Crystal & Case & Method & Remark & ΔE$_{ads}$ for the molecularly adsorbed state (negative = stable) [eV] \\
\hline
TiN(111) with F adsorbed at full coverage in the would-be N positions of the next layer & tetrakis(ethylmethylamido)hafnium adsorbed, supercell area of 0.93 nm² & rev-vdW-DF2//r2SCAN+rVV10 & not checked against measurements; crowded by its periodic images & -0.83 \\
chlorinated monoclinic HfO2(-111), with 2.3 terminal Cl and 6.9 bridging Cl per nm² & MoF6 adsorbed, 1.31 nm² cell & r2SCAN+rVV10 & not checked against measurements; includes the strain of a crowded layer & -0.33 \\
bare Ru(0001) slab & tetrakis(dimethylamido)hafnium adsorbed on a full inhibitor layer of octylphosphonic acid (bound by OctPO3H2 → PC8H18O3* + ½ H2; 5.7 per nm²), supercell area of 1.57 nm² & optB88-vdW//r2SCAN+rVV10 & not checked against measurements & -0.80 \\
bare W(110) & HfCl4 adsorbed on a full inhibitor layer of aniline (bound by aniline → C6H6N* + ½ H2; 2.7 per nm²), less one molecule per cell,, 1.48 nm² cell & optB88-vdW//r2SCAN+rVV10 & not checked against measurements & -2.33 \\
α-cristobalite SiO2(101) with 4.9 Cl per nm² & (cyclopentadienyl)tris(dimethylamido)hafnium adsorbed, 1.63 nm² cell & HSE06-D3(BJ)//r2SCAN+rVV10 & not checked against measurements & -0.71 \\
bare Cu(111) slab & H2O adsorbed on a full inhibitor layer of 1-hexyne (bound by BuCCH → C6H9* + ½ H2; 6.1 per nm²), supercell area of 1.48 nm² & RPBE//r2SCAN+rVV10 & r2SCAN+rVV10 missed its lab check on layers' densities and losses; includes a rearrangement of the surface & 0.77 \\